PBE0-D3(BJ)//ωB97X-D3(BJ) predicts that the product complex of the gas-phase abstraction Si(CH3)3(N(CH3)2) + O → Si(CH3)3(N(CH2)(CH3)) + OH (triplet spin state) (remark: not checked against measurements) has an enthalpy relative to the separated reactants at 298 K of -86.7 kJ mol⁻¹.

ωB97M-V//ωB97X-D3(BJ) gives the product complex of the gas-phase protolysis Ni(CH2CHCH2)Cp + CH3CH2OH → Ni(CH3CH2O)Cp + CH3CHCH2 (singlet state) (remark: not checked against measurements) an enthalpy relative to the separated reactants at 298 K of -3.8 kJ mol⁻¹.